DFT results

Within DFT-r2SCAN, one impact of a neutral 25 eV Kr atom on initially bare Si(100), with buckled dimers (p(2×2)), after adding 13.5 F per nm² (incident along the normal, on a line that passes 0.72 Å from F 1.0 Å above the top and 1.81 Å from Si 0.2 Å below the top, slab at 0 K) (remark: not checked against measurements; a longer run might end differently; one trajectory, not a mean) is found to have a lasting energy change (of the relaxed slab and whatever left it, at rest, over the untouched slab and the free projectile) of 1.71 eV.

One impact of a neutral 25 eV Ar atom on hydroxylated monoclinic HfO2(-111) with 2.3 terminal OH and 2.3 bridging OH per nm², after 4.6 exchanges per nm² of OH for F (incidence normal to the surface, impact site 0.1 Å from the uppermost Hf atom, passing 1.88 Å from F sitting 0.6 Å above the top and 0.10 Å from Hf sitting 0.4 Å below the top, target at 0 K) was studied in PBEsol on r2SCAN geometries (remark: not checked against measurements; one trajectory, not a mean; too near zero to tell its sign), where its lasting energy change (of the relaxed slab and whatever left it, at rest, over the untouched slab and the free projectile) equals 0.01 eV.